Simulation summary

Task: estimate the r2SCAN with half a core hole result for an O atom (neighbours Ga at 1.81 Å (which has 4 O), Zn at 1.87 Å (3 O), Zn at 1.93 Å (4 O); 3.08 Å from the defect) at an O vacancy (charge +2; the missing O was bonded to 3 Ga; nearest metals Ga at 1.8 Å, Ga at 2.2 Å, Ga at 2.5 Å, Zn at 2.9 Å and Zn at 3.8 Å) in Ga-Zn-O in the amorphous phase (Ga:Zn at. ratio 1:1) (broadening of 1 eV, energy axis shifted so the ZnO peak matches experiment) (remark: not checked against measurements; a learned potential made the glass; includes a lasting rearrangement of the glass).
Answer: cross section at the 1st of 4 maxima in the O K-edge NEXAFS spectrum 1.18 Mb, cross section at the 2nd of 4 maxima in the O K-edge NEXAFS 0.75 Mb, σ_abs at the 3rd of 4 O K-edge peaks 0.59 Mb and σ_abs at the 4th of 4 O K-edge maxima 0.50 Mb